Task: estimate the r²SCAN result for Li migration by the interstitial mechanism in TiB2 in P6/mmm.
Answer: Bader charge of Li (in the lowest state) 0.75 e, magnetic moment of Li (in the lowest state) 0 μB, relaxation volume (in the lowest state) 8.7 Å³, shortest Li-B distance (in the lowest state) 1.83 Å and shortest Li-Ti distance (in the lowest state) 1.97 Å

Task: estimate the r²SCAN result for the lithium-silicon pair (Li_{i}–Si_{Ge}) in diamond-cubic Ge (at the measured lattice, charge +1, atom: Li with 9 Ge at 2.53 to 2.85 Å and 1 Si at 2.86 Å, part of the defect).
Answer: Bader charge of Li (ground state) 0.84 e